## stannite Cu2CdSiTe4, Ag_Cu defect, on 1 of 8 sublattice sites
GGA-PBEsol results
substitution energy E_sub: 0.1 eV

## CuAsSe2 [Pna21], (100) slab, t_film = 7.6 Å
HSE results
E_vac − E_CBM: 4.4 eV

## BNbO4 [F-43m]
SevenNet-l3i5 (machine-learned potential) results
E_f: -2.4 eV atom⁻¹

## Y2Ir4RhB4 [Fmmm]
r²SCAN+SOC results
average DOS within approximately ±0.4 eV of the Fermi level: 0.260 states/eV per atom

## ordered Hg0.75Zn0.25Se [I-42m]
HSE results
calculated electronic band gap: 0.4 eV

## Zr2Ni2Sb, (100) film, about 10 Å thick (on the ordered crystal's own axes), with Co for the outermost Ni
r²SCAN results
average DOS within approximately ±0.2 eV of the Fermi level: 0.741 states/eV per atom

## BeTe [F-43m], Sn_Te defect, on 1 of 27 sublattice sites
r²SCAN0 results
net spin magnetic moment per cell: 2 μ_B
largest atomic spin magnetic moment: 0.536 μ_B

## MoSeTe, Bi substituting for Te in a sheet, 1 in 12
r²SCAN results
E_vac − E_CBM: 4.9 eV

## Y3Au2Ag3 [P-62m], (10-10) slab, t_film = 6.4 Å
HSE results
remark: doubtful: it includes the strain energy of another functional's geometry
γ_surf: 1.3 J m-2

## Mg3GaAlN4 [Cc], Al_Mg^{0} defect (site 3 of 3), periodic cell with 36 atoms
GGA-PBEsol results
mean outward relaxation of the nearest neighbours around the defect: -0.050 Å
largest displacement of a host atom: 0.249 Å

## Pd5Cu2Sb [Fmmm], neutral Pd vacancy (site 1 of 3), 32-atom cell
GGA-PBEsol results
average DOS within approximately ±0.4 eV of the Fermi level: 0.561 states/eV per atom

## Mn3Pd4Zn [I4/mmm], Ga_Zn defect, on 1 of 4 sublattice sites
GGA-PBEsol results
average DOS within approximately ±0.4 eV of the Fermi level: 0.388 states/eV per atom
spin polarization near the Fermi level: 2.76 %
net spin magnetic moment per cell: 0.288 μ_B
largest atomic spin magnetic moment: 3.893 μ_B

## ordered GaSe0.5S0.5, Bi_Se defect in a sheet, on 1 of 8 sublattice sites
PET-OMat-S (machine-learned potential) results
substitution energy E_sub: 2.1 eV

## LaLuSc2O6 [Imm2], Y_Sc defect, on 1 of 6 sublattice sites
HSE results
substitution energy E_sub: 0.8 eV

## Co2AuSi4 [R-3m], Cd_Au defect, on 1 of 4 sublattice sites
GGA-PBEsol results
average DOS within approximately ±0.4 eV of the Fermi level: 0.376 states/eV per atom

## IrRuRh3Pt2 [Cm]
BEEF-vdW results
E_f: 0.0 eV atom⁻¹

## Ag13In2 [P-1], (110) slab, t_film = 7.8 Å
r²SCAN+SOC results
remark: doubtful
average DOS within approximately ±0.2 eV of the Fermi level: 0.378 states/eV per atom

## Ge2SnF8 [C2/m], freestanding sheet, 3-layer slab
HSE results
E_vac − E_CBM: 3.0 eV

## CaYAgIn [F-43m], Ag_Ca^{0} defect, periodic cell with 32 atoms
GGA-PBEsol results
average DOS within approximately ±0.4 eV of the Fermi level: 0.558 states/eV per atom

## Ni5AgIn9 [P31m]
MACE-MPA-0 (machine-learned potential) results
polycrystalline shear modulus in the Voigt-Reuss-Hill approximation: 37.40 GPa
aggregate Young's modulus Y (VRH): 97.60 GPa
elastic tensor component C11: 125.6 GPa
elastic tensor component C12: 62.90 GPa
elastic tensor component C13: 51.78 GPa
elastic tensor component C33: 169.1 GPa

## LaPd2GaGe [P4/nmm], (100) slab, t_film = 4.3 Å
r²SCAN+rVV10 results
work function φ: 3.8 eV

## InPbClI2 [Cmcm]
LDA results
calculated electronic band gap: 2.0 eV

## CuAuF5 [C2/c], Cl_F defect (next to 1 Au), on 1 of 20 sublattice sites
r²SCAN+rVV10 results
remark: doubtful: it includes the strain energy of another functional's geometry
substitution energy E_sub: 1.2 eV

## TiNb2Ru3 [P-3m1], (10-10) slab, t_film = 11.4 Å
r²SCAN+D3(BJ) results
average DOS within approximately ±0.2 eV of the Fermi level: 0.736 states/eV per atom

## ordered Sn0.5Ge0.5 [P21], (100) slab, 12.6 Å film with H-terminated surfaces
HISS results
calculated smallest valence-to-conduction band gap at the same k-point: 1.288 eV

## FeCo2SiGe [Pmma]
r²SCAN results
net magnetic moment μ: 0.6 μB per atom

## Sc6InAlN8 [P-42m], neutral Sc vacancy (site 2 of 3), 32-atom cell
GGA-PBEsol results
calculated gap between the highest occupied and lowest unoccupied levels: 0.000 eV

## LaAgSeTe [R-3m], (11-20) slab, t_film = 11.8 Å
mBEEF results
ionization potential: 4.8 eV

## α-Fe
PBEsol+DMFT results
maximum dynamically screened moment of a d shell in the paramagnetic state: 1.912 μ_B
maximum equal-time d-shell moment: 2.426 μ_B

## Ti3Zn2Ga [P4/mmm], (110) slab, t_film = 7.9 Å
LDA results
remark: doubtful: it includes the strain energy of another functional's geometry
γ_surf: 2.2 J m-2

## KB3S5 [P1], Ga_B defect (site 2 of 3), on 1 of 12 sublattice sites
rVV10 results
calculated largest energy gap near the Fermi level: 2.503 eV
calculated gap between the highest occupied and lowest unoccupied levels: 2.503 eV

## TiMoC [R3m], (11-20) slab, t_film = 7.5 Å
MS-PBEl results
remark: doubtful: the cells may differ in a second way, such as a distortion that only some of them made, so their differences needn't come from the stated change
average DOS within approximately ±0.2 eV of the Fermi level: 0.735 states/eV per atom